Compound & Case & Theory & Remark & Result \\
\hline
gas-phase reaction [LuMe3]2 → 2 LuMe3 & - & a collision-limit estimate on ωB97M(2)//PBE0-D3(BJ) & not checked against measurements & upper limit of log10 k∞ (k∞ in s⁻¹) at 200 °C -6.5; upper limit of log10 k∞ (k∞ in s⁻¹) at 300 °C -2.1; upper limit of log10 k∞ (k∞ in s⁻¹) at 400 °C 1.0 \\
gas-phase reaction BH2Br → BH2 + Br & - & a collision-limit estimate on r2SCAN-D4//PBE0-D3(BJ) & not checked against measurements & upper limit of log10 k∞ (k∞ in s⁻¹) at 200 °C -31.8; upper limit of log10 k∞ (k∞ in s⁻¹) at 300 °C -23.4; upper limit of log10 k∞ (k∞ in s⁻¹) at 400 °C -17.4 \\
gas-phase reaction Zr(NMe2)2(OH)2 → Zr(NMe2)(OH)2 + NMe2 & - & a collision-limit estimate on PBE0-D3(BJ) & not checked against measurements & upper limit of log10 k∞ (k∞ in s⁻¹) at 200 °C -18.7; upper limit of log10 k∞ (k∞ in s⁻¹) at 300 °C -12.2; upper limit of log10 k∞ (k∞ in s⁻¹) at 400 °C -7.7 \\
gas-phase reaction VCp2 → VCp + Cp & - & a collision-limit estimate on ωB97M(2)//PBE0-D3(BJ) & not checked against measurements & upper limit of log10 k∞ (k∞ in s⁻¹) at 200 °C -35.5; upper limit of log10 k∞ (k∞ in s⁻¹) at 300 °C -25.7; upper limit of log10 k∞ (k∞ in s⁻¹) at 400 °C -18.8 \\
the gas-phase reaction Rh(acac)(chd) → Rh(chd) + acac & acac: acetylacetonato, chd: 1,3-cyclohexadiene & a collision-limit estimate on PBE0-D3(BJ) & not checked against measurements; a structure keeps a stray imaginary mode & upper limit of log10 k∞ (k∞ in s⁻¹) at 200 °C -26.2; upper limit of log10 k∞ (k∞ in s⁻¹) at 300 °C -17.9; upper limit of log10 k∞ (k∞ in s⁻¹) at 400 °C -12.0 \\
the gas-phase reaction [NbI5]2 → 2 NbI5 & - & a collision-limit estimate on ωB97M-V//PBE0-D3(BJ) & not checked against measurements; at the collision or kT/h limit & upper limit of log10 k∞ (k∞ in s⁻¹) at 200 °C 13.0; upper limit of log10 k∞ (k∞ in s⁻¹) at 300 °C 13.1 \\
the gas-phase reaction MoCl4(NCMe)2 → MoCl3(NCMe)2 + Cl & NCMe: acetonitrile & a collision-limit estimate on PBE0-D3(BJ) & not checked against measurements; a ground state's spin is unsure & upper limit of log10 k∞ (k∞ in s⁻¹) at 200 °C -14.0; upper limit of log10 k∞ (k∞ in s⁻¹) at 300 °C -8.6; upper limit of log10 k∞ (k∞ in s⁻¹) at 400 °C -4.9 \\
gas-phase reaction Si(NEtMe)(OMe)3 → Si(OMe)3 + NEtMe & - & a collision-limit estimate on ωB97M(2)//PBE0-D3(BJ) & not checked against measurements & upper limit of log10 k∞ (k∞ in s⁻¹) at 200 °C -27.2; upper limit of log10 k∞ (k∞ in s⁻¹) at 300 °C -18.9; upper limit of log10 k∞ (k∞ in s⁻¹) at 400 °C -13.1 \\
gas-phase reaction BCl2(NH2) → BCl(NH2) + Cl & - & a collision-limit estimate on ωB97M-V//PBE0-D3(BJ) & not checked against measurements & upper limit of log10 k∞ (k∞ in s⁻¹) at 200 °C -39.3; upper limit of log10 k∞ (k∞ in s⁻¹) at 300 °C -29.4; upper limit of log10 k∞ (k∞ in s⁻¹) at 400 °C -22.5 \\
gas-phase reaction WCl5(NCO) → WCl5 + NCO & - & a collision-limit estimate on r2SCAN-D4//PBE0-D3(BJ) & not checked against measurements; spin-orbit coupling is treated only roughly & upper limit of log10 k∞ (k∞ in s⁻¹) at 200 °C -11.1; upper limit of log10 k∞ (k∞ in s⁻¹) at 300 °C -5.9; upper limit of log10 k∞ (k∞ in s⁻¹) at 400 °C -2.2 \\
gas-phase reaction BMe2(NC4H8) → BMe2 + NC4H8 & NC4H8: pyrrolidino & a collision-limit estimate on r2SCAN-D4//PBE0-D3(BJ) & not checked against measurements & upper limit of log10 k∞ (k∞ in s⁻¹) at 200 °C -32.4; upper limit of log10 k∞ (k∞ in s⁻¹) at 300 °C -23.2; upper limit of log10 k∞ (k∞ in s⁻¹) at 400 °C -16.7 \\
the gas-phase reaction NbCl4(NCO) → NbCl4 + NCO & - & a collision-limit estimate on ωB97M(2)//PBE0-D3(BJ) & not checked against measurements & upper limit of log10 k∞ (k∞ in s⁻¹) at 200 °C -15.3; upper limit of log10 k∞ (k∞ in s⁻¹) at 300 °C -9.3; upper limit of log10 k∞ (k∞ in s⁻¹) at 400 °C -5.1 \\